Simulation summary

Q: What does HSE06 on r2SCAN+rVV10 geometries give for a free-standing (100) film of 6 cation layers cut from polar orthorhombic (Pca21) Hf0.5Zr0.5O2 (polar axis c, Hf and Zr in alternate planes, with 1 × (O replaced by NH) on each face per 26 Å² cell) (remark: not checked against measurements; the bare film is only metastable; sensitive to the arrangement of H)?
A: The change in ionisation energy from the bare film (from the bulk band edge, mean of both faces) is -1.06 eV.